Simulation summary

1. KNdTe2 (R-3m), temperature: 300 K: r2SCAN+rVV10 phonon frequency at 50% of cumulative κ_lat (grain size 100 nm) 54 1/cm, phonon frequency at 90% of cumulative κ_lat (grain size 100 nm) 108 1/cm